Calculated properties

## Ag1 Bi4 Li3 O8 Se4 Zr2 (C222, No. 21)
hybrid DFT (HSE06) results
remark: doubtful: it includes the strain energy of another functional's geometry
formation energy referenced to the I4/mmm phases of Li2Bi2ZrO4Se2 and Ag2Bi2ZrO4Se2: -0.475 meV/atom